{"formula": "Ta5Mo4Pt (101) surface", "sg": "P4/mmm, No. 123", "case": "d_slab = 12.6 Å", "xc": "optB88-vdW", "remark": "doubtful: the cells may differ in a second way, such as a distortion that only some of them made, so their differences needn't come from the stated change", "density of states within about 0.2 eV of the Fermi energy [states/eV per atom]": 0.749}